Formula; Space group; Functional; Magnetic moment [μB per atom]
Tl2Bi2SnO6; P-3; r2SCAN+rVV10; 0.00